First-principles data

formula	space group	functional	remark	result
SrCaCo₄C₄ (strontium calcium cobalt carbide)	I422, No. 97	MACE-MPA-0 (machine-learned potential)	-	formation energy from the elements 0.1 eV per atom
Ta4Co3Ni	Amm2	vdW-DF-cx	-	density of states N(E) averaged over approximately EF ± 0.2 eV 0.884 states/eV per atom
intermetallic CrPd₂	Fmmm, No. 69	PBEsol	-	total magnetic moment per atom 0.0 μB per atom
intermetallic Sc₄MoIr₃	I4/mmm, No. 139	HSE06	doubtful; without LO-TO splitting	highest Γ-point phonon frequency 342 cm-1